Si$_{3}$GeO$_{8}$ in P1, silicon-site gallium (site 1 of 3), 1 of 6 replaced; PBE; lattice parameter a: 5.060 angstrom; b lattice parameter: 7.200 angstrom; c lattice constant: 7.341 angstrom; mean dopant-site bond length (CN = 4): 1.839 angstrom; volumetric strain based on volume per atom: 2.332 %
PbSnSe$_{2}$ in R$\bar{3}$m, lead-site gallium, 1 of 7 replaced; PBE; lattice parameter a: 4.322 angstrom; c lattice constant: 21.09 angstrom; mean dopant-site bond length (CN = 6): 3.010 angstrom; volumetric strain based on volume per atom: -1.857 %
SnSSe in P3m1, tin-site antimony (next to 6 Se), dopant: Sb, 25%; PBE+D3(BJ); lattice parameter a: 3.750 angstrom; c lattice constant: 11.94 angstrom; mean dopant-site bond length (CN = 6): 2.756 angstrom; volumetric strain based on volume per atom: 0.530 %
Ba$_{2}$CuO$_{2}$Te in P4/mmm, copper-site indium, 1 of 4 replaced; PBE; lattice parameter a: 4.254 angstrom; c lattice constant: 7.680 angstrom; mean dopant-site bond length (CN = 4): 2.215 angstrom; volumetric strain based on volume per atom: 0.864 %
V$_{2}$HfMoO$_{8}$ in Cmmm, vanadium-site nickel, 1 of 4 replaced; PBE; lattice parameter a: 6.604 angstrom; b lattice parameter: 6.620 angstrom; c lattice constant: 6.081 angstrom; mean dopant-site bond length (CN = 6): 2.070 angstrom; volumetric strain based on volume per atom: -0.196 %
HfTi$_{3}$O$_{8}$ in Cm; PBE; lattice parameter a: 10.65 angstrom; b lattice parameter: 3.873 angstrom; c lattice constant: 7.711 angstrom; β (conventional cell): 111.0 deg
TiSn3S8 in R-3m; PBEsol; lattice parameter a: 7.324 angstrom; c lattice constant: 17.22 angstrom
Co$_{2}$Ni$_{2}$Si$_{7}$Ge in Fmm2; PBE; lattice parameter a: 7.661 angstrom; b lattice parameter: 7.666 angstrom; c lattice constant: 10.90 angstrom